First-principles data

Crystal  Symmetry  Theory  Result
SbNbO4  P21/c  DFT (r2SCAN)  mean distance from Sb to its 6 nearest neighbours 2.401 Å
Ba$_{4}$SbAs$_{3}$O$_{14}$  No. 12  DFT (r2SCAN)  mean distance from Sb to its 6 nearest neighbours 2.029 Å; mean distance from As to its 6 nearest neighbours 1.900 Å
Sb4SSeTe4  Cm  r2SCAN+D3(BJ)  mean distance from Sb to its 6 nearest neighbours 3.014 Å
BiSbTe$_{3}$  No. 12  r2SCAN+D3(BJ)  mean distance from Sb to its 6 nearest neighbours 3.091 Å; mean distance from Bi to its 6 nearest neighbours 3.141 Å